When interstitial O in beta-Si3N4 (space group P63/m) (neutral, 1e20 defects/cm³, averaged over directions) is calculated with r2SCAN + T-matrix and Boltzmann transport (remark: this method missed its lab check; this method makes the pure crystal's conductivity far too high), the lattice thermal conductivity at 300 K (free paths limited by boundaries to 20 nm) is 20.4 W/(m K), the lattice thermal conductivity at 300 K (free paths limited by boundaries to 100 nm) is 44.7 W/(m K) and the lattice thermal conductivity at 300 K (free paths limited by boundaries to 1000 nm) is 88.2 W/(m K).
We ran rev-vdW-DF2 on SiCl3OH adsorbed on Si-terminated t-WSi2(112) (remark: this method missed its lab check) and found that its adsorption energy (negative if bound) is -0.54 eV and its formation energy (against H2O(g), SiH4(g), HCl(g) and H2(g)) is -3.82 eV.
We ran r²SCAN on Be on In's site in ZnInGaO4 (space group R3m) (ordered model, charge -1, Be relaxed off the site) and found that its displacement of Be from the lattice site is 0.82 Å.
We ran r2SCAN+rVV10 on Cu(acac)2 adsorbed on hydroxylated α-Al2O3(0001), with 15.3 bridging OH per nm² (molecular adsorption, coverage 0.73 nm⁻²) and found that its shortest bond from adsorbate Cu to surface O is 2.42 Å, its shortest hydrogen bond (O-H···O, from the surface's H to the acceptor) is 1.87 Å and its largest change in Cu-O bond length on adsorption is 0.027 Å.
We ran ωB97M-V//ωB97X-D3(BJ) on gaseous ReO3Me (name: methyltrioxorhenium) (remark: not checked against measurements; unsure, as CCSD(T) disagrees) and found that its anion vertical detachment energy is 2.00 eV.
We ran LAK + Landauer transport on Cl substituted for Ti at the (101) twin boundary in TiSi2 (C54 structure) (2.49 solute atoms per nm², axes named a < b < c) (remark: the same calculation in r2SCAN missed its lab check on pure metals' clean boundaries; may not be converged) and found that its specific resistance added to the clean boundary's is 1.2 fΩ m², its specific resistance is 2.16 fΩ m², its mean electron reflection probability is 58.3 % and its Landauer conductance per area is 0.2698 ×10¹⁵ S/m².
When an N atom (bonded to 3 W of the surface) of reacted NF3 (split into N (on W) and 3 × F (on W)) on bare W(110) (coverage 0.88 per nm²) is calculated with r2SCAN ΔSCF on r2SCAN+rVV10 geometries (remark: its lab check passed, but had no case like this; other products may be lower), the core-level N 1s binding energy (from the Fermi level, calibrated to one measured line) is 396.26 eV.
When Pb2Rh3Se2 (space group R-3m, No. 166) (at the r2SCAN equilibrium geometry) is calculated with r2SCAN + SOC, the ballistic conductance per area (across the (0001) plane) is 0.254 ×10¹⁵ S/m², the ballistic conductance per area (across the (10-10) plane) is 0.305 ×10¹⁵ S/m², the ballistic conductance per area (across the (11-20) plane) is 0.305 ×10¹⁵ S/m² and the ballistic conductance per area (across the (10-11) plane) is 0.306 ×10¹⁵ S/m².
We ran r2SCAN+rVV10 on SiH4 on clean amorphous HfO2 (molecular adsorption, coverage 0.84 nm⁻²) (remark: one small patch, and a learned potential made the glass; at best metastable, as a reacted form is lower in r2SCAN+rVV10) and found that its net Bader charge on the adsorbate is 0.20 e and its vacuum level shift on adsorption is 0.26 eV.
We ran rev-vdW-DF2 on the elementary step MoO2Br2* → MoOBr2* + O* on NH-covered Mo(110) with 7.1 preadsorbed NH per nm² (slab cell with a surface area of 1.12 nm²) (remark: the layer has a lower arrangement that the search missed; the layer rearranges into a higher form than its reference, and a lower one may exist; the search may have missed a lower arrangement of the layer) and found that its Mo-O distance in the transition state (breaking bond) is 2.65 Å, its magnitude of the transition state's imaginary frequency (rigid slab) is 17 cm-1, its net Bader charge on the adsorbate in the transition state is -2.41 e and its zero-point correction to the forward barrier is -0.02 eV.
When Sr-doped polar orthorhombic ZrO2 (Pca2₁) with Sr on 3.12% of cation sites and charge-compensating vacancies on 1.56% of O sites (ε_xx = ε_yy = +3% referred to the polar phase's (001) plane, this phase's own lowest-energy orientation, one SQS realization, Zr31SrO63) is calculated with r²SCAN (remark: not checked against measurements), the shortest edge of the pseudocubic cell is 4.998 Å, the middle edge of the pseudocubic cell is 5.230 Å and the longest edge of the pseudocubic cell is 5.456 Å.
We ran rev-vdW-DF2 on the dissociation of adsorbed Cp into adsorbed cyclo[CCHCHCHCH] and an adsorbed H atom on the Al-terminated Al3Ta(110) surface (remark: not checked against measurements) and found that its reaction energy (each species adsorbed separately) is 0.90 eV.